Calculated properties

With HSE06, we obtain for RbKMg2BiSb (Aem2) a ΔH_f of -0.62 eV/atom.
With TPSS, we obtain for Pb3S2Te (P-3m1) (P3m1 configuration, 17% heteroatomic pairs) (remark: doubtful: it includes the strain energy of another functional's geometry) a ΔH_f of -0.49 eV/atom.
With r2SCAN, we obtain for Nb4Ta2As3P3 (Cm) a ΔH_f of -0.90 eV/atom.
With PBEsol, we obtain for SnMg2S4 (Cmc2_1) a ΔH_f of -0.97 eV/atom.